Relaxed structures from a DFT study of Ag substituting for Ru at the Σ3 (111)[1-10] symmetric tilt grain boundary in CsCl-type RuAl

They can include metastable forms and reference structures, such as a clean host or a free molecule. Learned potentials proposed many of the starting structures, and made any amorphous part.

A periodic cell (1 Ag, 56 Al and 55 Ru atoms), relaxed in r2SCAN with the first 20 atoms held:
112
Lattice="8.4373 0 0 4.2186 7.3069 0 0 0 24.9677" pbc="T T T"
Al 4.219 1.218 0
Al 8.437 1.218 0
Al 6.328 4.871 0
Al 10.547 4.871 0
Ru 2.109 0 1.16
Ru 6.328 0 1.16
Ru 4.219 3.653 1.16
Ru 8.437 3.653 1.16
Al 2.109 2.436 1.958
Al 6.328 2.436 1.958
Al 4.219 6.089 1.958
Al 8.437 6.089 1.958
Al 2.109 2.436 23.01
Al 6.328 2.436 23.01
Al 4.219 6.089 23.01
Al 8.437 6.089 23.01
Ru 2.109 0 23.808
Ru 6.328 0 23.808
Ru 4.219 3.653 23.808
Ru 8.437 3.653 23.808
Ru 4.222 1.215 2.606
Ru 8.434 1.215 2.606
Ru 6.328 4.87 2.611
Ru 10.547 4.874 2.606
Al 4.224 3.654 3.749
Al 8.433 3.654 3.749
Al 6.328 7.3 3.749
Al 10.547 7.305 3.758
Ru 2.11 2.434 4.454
Ru 6.328 2.428 4.489
Ru 4.214 6.091 4.49
Ru 8.443 6.091 4.489
Al 6.328 4.87 5.334
Al 4.22 1.217 5.365
Al 8.437 1.216 5.365
Al 10.547 4.871 5.365
Ru 4.224 3.655 6.236
Ru 8.433 3.655 6.236
Ru 6.329 7.302 6.236
Ru 6.328 0 6.255
Al 2.11 2.437 6.966
Al 6.328 2.415 7.119
Al 4.201 6.1 7.118
Al 8.456 6.099 7.118
Ru 6.328 4.873 7.943
Ru 4.187 1.237 8.024
Ru 8.469 1.237 8.023
Ru 10.547 4.836 8.023
Al 4.31 3.707 8.727
Al 8.347 3.708 8.726
Al 6.329 7.203 8.727
Al 6.329 0.002 8.765
Ag 2.11 2.436 9.678
Ru 6.329 2.44 9.828
Ru 4.222 6.088 9.826
Ru 8.435 6.087 9.826
Al 6.329 4.873 10.534
Al 4.27 1.188 10.597
Al 8.387 1.188 10.596
Al 10.548 4.928 10.595
Ru 2.11 0.047 11.336
Ru 4.181 3.631 11.335
Ru 8.477 3.63 11.334
Ru 6.329 0 11.39
Al 2.11 2.44 12.513
Al 6.328 2.458 12.454
Al 4.236 6.083 12.452
Al 8.421 6.083 12.452
Ru 6.328 0.001 13.703
Ru 4.229 3.663 13.669
Ru 8.426 3.662 13.668
Ru 6.327 7.295 13.671
Al 4.204 1.229 14.457
Al 8.451 1.23 14.457
Al 6.328 4.872 14.46
Al 10.546 4.856 14.457
Ru 2.109 2.438 15.139
Ru 6.327 2.425 15.1
Ru 4.207 6.099 15.097
Ru 8.447 6.099 15.098
Al 2.109 0.004 16.249
Al 4.217 3.656 16.248
Al 8.438 3.656 16.247
Al 6.328 0.003 16.269
Ru 4.219 1.22 16.99
Ru 8.437 1.22 16.989
Ru 6.328 4.874 16.98
Ru 10.546 4.875 16.989
Al 2.109 2.438 17.86
Al 6.328 2.438 17.854
Al 4.219 6.091 17.854
Al 8.436 6.09 17.854
Ru 2.109 0 18.735
Ru 6.327 0.001 18.741
Ru 4.22 3.655 18.734
Ru 8.436 3.655 18.734
Al 4.218 1.218 19.616
Al 8.438 1.218 19.616
Al 6.328 4.871 19.612
Al 10.546 4.87 19.616
Ru 2.109 2.435 20.484
Ru 6.328 2.435 20.483
Ru 4.219 6.088 20.483
Ru 8.437 6.088 20.483
Al 4.219 3.652 21.221
Al 8.437 3.653 21.221
Al 6.328 7.306 21.222
Al 10.547 7.306 21.224
Ru 4.219 1.217 22.355
Ru 8.437 1.217 22.355
Ru 6.328 4.871 22.355
Ru 10.547 4.871 22.355

A periodic cell (1 Ag, 56 Al and 55 Ru atoms), relaxed in r2SCAN with the first 20 atoms held:
112
Lattice="8.4373 0 0 4.2186 7.3069 0 0 0 24.9677" pbc="T T T"
Al 4.219 1.218 0
Al 8.437 1.218 0
Al 6.328 4.871 0
Al 10.547 4.871 0
Ru 2.109 0 1.16
Ru 6.328 0 1.16
Ru 4.219 3.653 1.16
Ru 8.437 3.653 1.16
Al 2.109 2.436 1.958
Al 6.328 2.436 1.958
Al 4.219 6.089 1.958
Al 8.437 6.089 1.958
Al 2.109 2.436 23.01
Al 6.328 2.436 23.01
Al 4.219 6.089 23.01
Al 8.437 6.089 23.01
Ru 2.109 0 23.808
Ru 6.328 0 23.808
Ru 4.219 3.653 23.808
Ru 8.437 3.653 23.808
Ru 4.219 1.217 2.611
Ru 8.436 1.217 2.611
Ru 6.328 4.87 2.611
Ru 10.546 4.87 2.609
Al 4.218 3.652 3.744
Al 8.438 3.652 3.744
Al 6.328 7.306 3.741
Al 10.547 7.305 3.744
Ru 2.11 2.434 4.482
Ru 6.328 2.435 4.483
Ru 4.22 6.088 4.482
Ru 8.437 6.088 4.482
Al 4.22 1.218 5.346
Al 8.436 1.218 5.346
Al 6.328 4.87 5.346
Al 10.547 4.871 5.348
Ru 2.109 0.001 6.226
Ru 4.216 3.656 6.228
Ru 8.44 3.656 6.228
Ru 10.547 7.304 6.228
Al 2.11 2.436 7.107
Al 6.328 2.437 7.102
Al 4.22 6.091 7.106
Al 8.436 6.091 7.107
Ru 4.215 1.218 7.966
Ru 8.442 1.218 7.967
Ru 6.328 4.879 7.967
Ru 10.547 4.874 7.966
Al 2.11 0.002 8.71
Al 6.328 0.004 8.717
Al 4.22 3.655 8.717
Al 8.437 3.656 8.718
Ru 6.329 2.438 9.806
Ru 2.109 2.456 9.843
Ru 4.202 6.081 9.845
Ru 8.455 6.083 9.845
Al 4.265 1.247 10.466
Al 8.391 1.247 10.466
Al 6.33 4.82 10.467
Al 10.547 4.872 10.516
Ag 2.11 0.003 11.272
Ru 6.328 0.002 11.319
Ru 4.221 3.655 11.321
Ru 8.437 3.655 11.322
Al 2.11 2.423 12.511
Al 6.328 2.439 12.485
Al 4.235 6.103 12.515
Al 8.422 6.102 12.515
Ru 4.211 3.658 13.645
Ru 8.445 3.658 13.646
Ru 10.546 7.301 13.643
Ru 2.11 0.004 13.838
Al 4.252 1.237 14.461
Al 8.403 1.236 14.46
Al 6.328 4.836 14.461
Al 10.547 4.874 14.457
Ru 2.109 2.426 15.128
Ru 4.228 6.095 15.131
Ru 8.427 6.095 15.132
Ru 6.328 2.439 15.15
Al 6.328 0 16.239
Al 4.217 3.656 16.241
Al 8.439 3.656 16.241
Al 2.109 0.001 16.306
Ru 4.223 1.222 17
Ru 8.432 1.222 17
Ru 6.329 4.867 17.001
Ru 10.547 4.873 16.988
Al 2.109 2.437 17.861
Al 6.328 2.437 17.864
Al 4.218 6.09 17.861
Al 8.438 6.09 17.862
Ru 6.328 0 18.733
Ru 4.217 3.654 18.734
Ru 8.439 3.654 18.734
Ru 2.109 0 18.758
Al 4.221 1.219 19.622
Al 8.435 1.219 19.622
Al 6.328 4.868 19.622
Al 10.546 4.871 19.615
Ru 2.109 2.435 20.485
Ru 6.328 2.435 20.487
Ru 4.218 6.087 20.485
Ru 8.437 6.088 20.485
Al 4.217 3.652 21.222
Al 8.439 3.653 21.222
Al 6.328 7.305 21.234
Al 10.546 7.304 21.222
Ru 4.22 1.218 22.356
Ru 8.436 1.218 22.356
Ru 6.328 4.87 22.356
Ru 10.547 4.871 22.358

A slab (1 Ag, 56 Al and 55 Ru atoms, net moment 6.6 μB), relaxed in r2SCAN with the first 20 atoms held:
112
Lattice="8.4373 0 0 4.2186 7.3069 0 0 0 36.33" pbc="T T F"
Al 2.105 2.441 15.773
Al 6.323 2.441 15.773
Al 4.214 6.095 15.773
Al 8.433 6.095 15.773
Ru 2.105 0.006 16.574
Ru 6.323 0.006 16.574
Ru 4.214 3.659 16.574
Ru 8.433 3.659 16.574
Al 4.214 1.224 17.731
Al 8.433 1.224 17.731
Al 6.323 4.877 17.731
Al 10.542 4.877 17.731
Ru 2.105 0.006 18.892
Ru 6.323 0.006 18.892
Ru 4.214 3.659 18.892
Ru 8.433 3.659 18.892
Al 2.105 2.441 19.678
Al 6.323 2.441 19.678
Al 4.214 6.095 19.678
Al 8.433 6.095 19.678
Ag 2.105 0.003 6.237
Ru 4.15 3.578 6.503
Ru 8.399 3.752 6.504
Ru 10.642 7.302 6.503
Al 4.26 1.143 7.245
Al 8.48 1.303 7.245
Al 6.231 4.872 7.245
Al 10.544 4.881 7.227
Ru 6.324 2.438 7.931
Ru 2.161 2.49 7.927
Ru 8.444 6.023 7.928
Ru 4.149 6.121 7.929
Al 2.106 0.007 8.948
Al 6.299 0.019 8.985
Al 8.432 3.631 8.985
Al 4.24 3.674 8.985
Ru 4.197 1.219 9.759
Ru 8.447 1.211 9.759
Ru 6.329 4.896 9.759
Ru 10.543 4.877 9.78
Al 2.104 2.442 10.619
Al 6.324 2.442 10.607
Al 4.214 6.094 10.619
Al 8.435 6.096 10.619
Ru 2.105 0.006 11.482
Ru 6.322 0.007 11.486
Ru 4.217 3.66 11.486
Ru 8.432 3.657 11.486
Al 4.213 1.223 12.383
Al 8.435 1.223 12.383
Al 6.324 4.879 12.383
Al 10.542 4.877 12.384
Ru 2.106 2.442 13.242
Ru 6.324 2.442 13.236
Ru 4.214 6.096 13.242
Ru 8.432 6.094 13.242
Al 2.105 0.006 13.978
Al 6.323 0.006 13.981
Al 4.215 3.66 13.981
Al 8.433 3.659 13.981
Ru 4.214 1.224 15.11
Ru 8.433 1.224 15.11
Ru 6.324 4.878 15.11
Ru 10.542 4.878 15.111
Ru 4.214 1.224 20.355
Ru 8.433 1.224 20.355
Ru 6.324 4.877 20.354
Ru 10.542 4.877 20.354
Al 2.105 0.005 21.484
Al 6.324 0.005 21.484
Al 4.214 3.659 21.484
Al 8.433 3.659 21.484
Ru 2.105 2.441 22.214
Ru 6.323 2.441 22.214
Ru 4.214 6.095 22.214
Ru 8.433 6.095 22.214
Al 4.214 1.224 23.08
Al 8.433 1.224 23.08
Al 6.323 4.877 23.08
Al 10.542 4.877 23.08
Ru 2.105 0.006 23.98
Ru 6.323 0.006 23.98
Ru 4.214 3.659 23.98
Ru 8.433 3.659 23.98
Al 2.105 2.441 24.809
Al 6.323 2.441 24.809
Al 4.214 6.094 24.809
Al 8.433 6.094 24.809
Ru 4.214 1.222 25.696
Ru 8.433 1.222 25.696
Ru 6.323 4.876 25.696
Ru 10.542 4.876 25.696
Al 2.105 0.004 26.571
Al 6.323 0.004 26.571
Al 4.214 3.658 26.571
Al 8.433 3.658 26.571
Ru 2.105 2.439 27.387
Ru 6.323 2.439 27.387
Ru 4.214 6.093 27.387
Ru 8.433 6.093 27.387
Al 4.214 1.222 28.251
Al 8.433 1.222 28.251
Al 6.323 4.876 28.251
Al 10.542 4.876 28.25
Ru 2.105 0.004 29.178
Ru 6.323 0.004 29.177
Ru 4.214 3.658 29.177
Ru 8.433 3.658 29.178
Al 2.105 2.438 29.837
Al 6.323 2.438 29.837
Al 4.214 6.092 29.837
Al 8.433 6.092 29.837

A slab (1 Ag, 56 Al and 55 Ru atoms, net moment 7.6 μB), relaxed in r2SCAN with the first 20 atoms held:
112
Lattice="8.4373 0 0 4.2186 7.3069 0 0 0 36.33" pbc="T T F"
Al 2.105 2.441 15.773
Al 6.323 2.441 15.773
Al 4.214 6.095 15.773
Al 8.433 6.095 15.773
Ru 2.105 0.006 16.574
Ru 6.323 0.006 16.574
Ru 4.214 3.659 16.574
Ru 8.433 3.659 16.574
Al 4.214 1.224 17.731
Al 8.433 1.224 17.731
Al 6.323 4.877 17.731
Al 10.542 4.877 17.731
Ru 2.105 0.006 18.892
Ru 6.323 0.006 18.892
Ru 4.214 3.659 18.892
Ru 8.433 3.659 18.892
Al 2.105 2.441 19.678
Al 6.323 2.441 19.678
Al 4.214 6.095 19.678
Al 8.433 6.095 19.678
Ru 4.215 3.66 6.393
Ru 2.143 0.132 6.505
Ru 8.3 3.632 6.504
Ru 10.633 7.212 6.506
Al 4.339 1.3 7.149
Al 10.544 4.728 7.15
Al 8.432 1.226 7.182
Al 6.194 4.948 7.15
Ru 2.123 2.354 7.92
Ru 6.388 2.502 7.92
Ru 4.128 6.123 7.918
Ag 8.433 6.095 7.937
Al 4.213 3.66 8.903
Al 6.355 0.083 8.991
Al 8.482 3.593 8.989
Al 6.241 7.304 8.99
Ru 4.205 1.212 9.737
Ru 6.338 4.876 9.738
Ru 10.536 4.891 9.738
Ru 8.432 1.224 9.78
Al 2.108 2.447 10.616
Al 6.317 2.443 10.616
Al 4.215 6.09 10.615
Al 8.433 6.096 10.724
Ru 2.105 0.004 11.482
Ru 6.321 0.006 11.483
Ru 4.214 3.66 11.455
Ru 8.434 3.661 11.482
Al 4.214 1.225 12.377
Al 8.432 1.224 12.39
Al 6.322 4.877 12.378
Al 10.543 4.876 12.378
Ru 2.109 2.443 13.237
Ru 6.32 2.445 13.237
Ru 4.212 6.091 13.237
Ru 8.432 6.095 13.265
Al 2.1 0.007 13.979
Al 6.326 0.009 13.979
Al 4.214 3.659 13.964
Al 8.433 3.655 13.979
Ru 4.213 1.228 15.116
Ru 8.432 1.224 15.109
Ru 6.32 4.875 15.116
Ru 10.546 4.876 15.116
Ru 4.214 1.224 20.355
Ru 8.433 1.224 20.355
Ru 6.323 4.877 20.355
Ru 10.542 4.877 20.355
Al 2.105 0.005 21.484
Al 6.323 0.005 21.484
Al 4.214 3.659 21.485
Al 8.433 3.659 21.484
Ru 2.105 2.441 22.214
Ru 6.324 2.441 22.214
Ru 4.214 6.095 22.214
Ru 8.433 6.095 22.214
Al 4.214 1.224 23.081
Al 8.433 1.223 23.081
Al 6.323 4.877 23.081
Al 10.542 4.877 23.081
Ru 2.105 0.006 23.981
Ru 6.323 0.006 23.981
Ru 4.214 3.659 23.981
Ru 8.433 3.659 23.981
Al 2.105 2.441 24.809
Al 6.323 2.441 24.809
Al 4.214 6.094 24.809
Al 8.433 6.094 24.809
Ru 4.214 1.222 25.696
Ru 8.433 1.222 25.696
Ru 6.323 4.876 25.696
Ru 10.542 4.876 25.696
Al 2.105 0.004 26.571
Al 6.323 0.004 26.571
Al 4.214 3.658 26.571
Al 8.433 3.658 26.571
Ru 2.105 2.439 27.387
Ru 6.323 2.439 27.387
Ru 4.214 6.093 27.387
Ru 8.433 6.093 27.387
Al 4.214 1.222 28.251
Al 8.433 1.222 28.251
Al 6.323 4.876 28.251
Al 10.542 4.876 28.251
Ru 2.105 0.004 29.178
Ru 6.323 0.004 29.178
Ru 4.214 3.658 29.178
Ru 8.433 3.658 29.178
Al 2.105 2.438 29.837
Al 6.323 2.438 29.837
Al 4.214 6.092 29.837
Al 8.433 6.092 29.837

A slab (1 Ag, 56 Al and 55 Ru atoms, net moment 9 μB), relaxed in r2SCAN with the first 20 atoms held:
112
Lattice="8.4373 0 0 4.2186 7.3069 0 0 0 36.33" pbc="T T F"
Al 2.105 2.441 15.773
Al 6.323 2.441 15.773
Al 4.214 6.095 15.773
Al 8.433 6.095 15.773
Ru 2.105 0.006 16.574
Ru 6.323 0.006 16.574
Ru 4.214 3.659 16.574
Ru 8.433 3.659 16.574
Al 4.214 1.224 17.731
Al 8.433 1.224 17.731
Al 6.323 4.877 17.731
Al 10.542 4.877 17.731
Ru 2.105 0.006 18.892
Ru 6.323 0.006 18.892
Ru 4.214 3.659 18.892
Ru 8.433 3.659 18.892
Al 2.105 2.441 19.678
Al 6.323 2.441 19.678
Al 4.214 6.095 19.678
Al 8.433 6.095 19.678
Ru 4.048 3.62 6.49
Ru 8.267 3.621 6.49
Ru 6.489 7.274 6.49
Ru 10.708 7.274 6.49
Al 4.371 1.215 7.216
Al 8.589 1.216 7.216
Al 6.167 4.869 7.216
Al 10.386 4.869 7.216
Ru 2.21 2.453 7.919
Ru 6.428 2.453 7.919
Ru 4.109 6.106 7.919
Ru 8.328 6.106 7.919
Al 2.059 0.011 8.976
Al 6.278 0.011 8.976
Al 4.26 3.664 8.976
Al 8.479 3.664 8.976
Ru 4.206 1.227 9.763
Ru 8.425 1.227 9.763
Ru 6.332 4.88 9.763
Ru 10.55 4.88 9.763
Al 2.102 2.443 10.619
Al 6.321 2.443 10.619
Al 4.217 6.097 10.619
Al 8.435 6.097 10.619
Ru 2.104 0.005 11.483
Ru 6.322 0.005 11.483
Ru 4.215 3.659 11.483
Ru 8.434 3.659 11.483
Al 4.215 1.224 12.383
Al 8.434 1.224 12.383
Al 6.322 4.877 12.384
Al 10.541 4.878 12.383
Ru 2.107 2.442 13.242
Ru 6.326 2.442 13.242
Ru 4.212 6.095 13.242
Ru 8.431 6.095 13.242
Al 2.103 0.006 13.98
Al 6.322 0.006 13.979
Al 4.215 3.659 13.98
Al 8.434 3.659 13.98
Ru 4.213 1.224 15.11
Ru 8.432 1.224 15.11
Ru 6.324 4.878 15.111
Ru 10.543 4.878 15.11
Ru 4.218 1.221 20.344
Ru 8.429 1.221 20.344
Ru 6.324 4.877 20.349
Ru 10.542 4.881 20.344
Al 2.105 0 21.484
Al 6.324 0.004 21.501
Al 4.218 3.66 21.484
Al 8.429 3.66 21.484
Ru 2.105 2.44 22.185
Ru 6.323 2.436 22.217
Ru 4.21 6.096 22.217
Ru 8.437 6.096 22.217
Al 4.218 1.221 23.099
Al 8.429 1.221 23.099
Al 6.323 4.876 23.072
Al 10.542 4.88 23.098
Ru 2.105 0.004 23.975
Ru 6.323 0.005 24.004
Ru 4.215 3.659 23.975
Ru 8.432 3.659 23.976
Al 2.105 2.441 24.703
Al 6.323 2.428 24.827
Al 4.203 6.1 24.826
Al 8.443 6.1 24.826
Ru 4.195 1.234 25.747
Ru 8.452 1.234 25.747
Ru 6.324 4.876 25.673
Ru 10.542 4.853 25.746
Al 4.29 3.702 26.52
Al 8.357 3.702 26.521
Al 6.323 7.225 26.52
Al 6.323 0.005 26.611
Ag 2.105 2.44 27.366
Ru 6.323 2.442 27.435
Ru 4.215 6.093 27.434
Ru 8.431 6.093 27.434
Al 4.324 1.159 28.331
Al 8.323 1.16 28.33
Al 6.323 4.876 28.257
Al 10.542 5.003 28.328
Ru 2.105 0.102 29.104
Ru 4.127 3.609 29.106
Ru 8.52 3.608 29.107
Ru 6.324 0.004 29.334
Al 6.323 2.637 29.893
Al 4.383 5.996 29.892
Al 8.264 5.996 29.893
Al 2.105 2.437 30.007

A slab (56 Al and 56 Ru atoms, net moment 9 μB), relaxed in r2SCAN with the first 20 atoms held:
112
Lattice="8.4373 0 0 4.2186 7.3069 0 0 0 36.33" pbc="T T F"
Al 2.105 2.441 15.773
Al 6.323 2.441 15.773
Al 4.214 6.095 15.773
Al 8.433 6.095 15.773
Ru 2.105 0.006 16.574
Ru 6.323 0.006 16.574
Ru 4.214 3.659 16.574
Ru 8.433 3.659 16.574
Al 4.214 1.224 17.731
Al 8.433 1.224 17.731
Al 6.323 4.877 17.731
Al 10.542 4.877 17.731
Ru 2.105 0.006 18.892
Ru 6.323 0.006 18.892
Ru 4.214 3.659 18.892
Ru 8.433 3.659 18.892
Al 2.105 2.441 19.678
Al 6.323 2.441 19.678
Al 4.214 6.095 19.678
Al 8.433 6.095 19.678
Ru 6.375 0.169 6.49
Ru 4.098 3.533 6.491
Ru 8.484 3.82 6.491
Ru 6.207 7.187 6.491
Al 4.129 1.091 7.217
Al 8.505 1.363 7.218
Al 6.239 4.743 7.217
Al 10.614 5.017 7.215
Ru 6.28 2.345 7.92
Ru 2.167 2.528 7.918
Ru 8.389 5.998 7.917
Ru 4.277 6.18 7.918
Al 2.131 0.045 8.977
Al 8.412 3.619 8.977
Al 4.24 3.699 8.977
Al 10.522 7.272 8.976
Ru 4.22 1.231 9.763
Ru 8.43 1.217 9.763
Ru 6.329 4.884 9.763
Ru 10.54 4.87 9.762
Al 2.104 2.44 10.619
Al 6.325 2.444 10.619
Al 4.213 6.093 10.619
Al 8.435 6.097 10.618
Ru 2.105 0.008 11.484
Ru 6.322 0.005 11.483
Ru 4.214 3.661 11.483
Ru 8.431 3.659 11.483
Al 4.213 1.224 12.384
Al 8.433 1.225 12.384
Al 6.323 4.877 12.383
Al 10.542 4.879 12.383
Ru 2.105 2.444 13.242
Ru 6.322 2.44 13.242
Ru 4.215 6.097 13.242
Ru 8.432 6.094 13.242
Al 2.105 0.007 13.98
Al 6.322 0.005 13.98
Al 4.215 3.661 13.98
Al 8.432 3.659 13.98
Ru 4.214 1.225 15.11
Ru 8.432 1.224 15.11
Ru 6.324 4.878 15.111
Ru 10.542 4.877 15.111
Ru 4.214 1.224 20.355
Ru 8.433 1.224 20.355
Ru 6.324 4.877 20.354
Ru 10.542 4.877 20.354
Al 2.105 0.005 21.483
Al 6.323 0.005 21.484
Al 4.214 3.659 21.484
Al 8.433 3.659 21.484
Ru 2.105 2.441 22.214
Ru 6.323 2.441 22.214
Ru 4.214 6.095 22.214
Ru 8.433 6.095 22.214
Al 4.214 1.223 23.08
Al 8.433 1.223 23.08
Al 6.323 4.877 23.08
Al 10.542 4.877 23.08
Ru 2.105 0.006 23.98
Ru 6.323 0.006 23.98
Ru 4.214 3.659 23.98
Ru 8.433 3.659 23.98
Al 2.105 2.441 24.809
Al 6.323 2.441 24.809
Al 4.214 6.094 24.809
Al 8.433 6.094 24.809
Ru 4.214 1.222 25.696
Ru 8.433 1.222 25.696
Ru 6.323 4.876 25.696
Ru 10.542 4.876 25.696
Al 2.105 0.004 26.571
Al 6.323 0.004 26.571
Al 4.214 3.658 26.571
Al 8.433 3.658 26.571
Ru 2.105 2.439 27.387
Ru 6.323 2.439 27.387
Ru 4.214 6.093 27.387
Ru 8.433 6.093 27.387
Al 4.214 1.222 28.251
Al 8.433 1.222 28.251
Al 6.323 4.875 28.25
Al 10.542 4.875 28.251
Ru 2.105 0.004 29.177
Ru 6.323 0.004 29.177
Ru 4.214 3.658 29.177
Ru 8.433 3.658 29.177
Al 2.105 2.438 29.837
Al 6.323 2.438 29.837
Al 4.214 6.091 29.837
Al 8.433 6.091 29.837
